Task: estimate the r²SCAN result for tetragonal BaZnAlSi2 (barium zinc aluminum silicide) (I-4m2, #119).
Answer: mean interband ε″ (800–2500 nm) 24

Q: What does r²SCAN give for tetragonal NaAg2Cd4 intermetallic (I4/mmm, #139)?
A: The N_4d(EF) of Ag in states/(eV·Ag atom) is 0.035 and the N_4d(EF) of Cd in states/(eV·Cd atom) is 0.005.

Task: estimate the r²SCAN result for orthorhombic Ba2Ag5Al5 intermetallic (Pmmm, #47).
Answer: hyperbolic bandwidth 0.00 eV and mean interband ε″ (800–2500 nm) 28

Q: What does r²SCAN give for trigonal ScHfSnC (scandium hafnium tin carbide) (P-3m1, #164)?
A: The DOS at EF with SOC is 0.41 per eV per atom.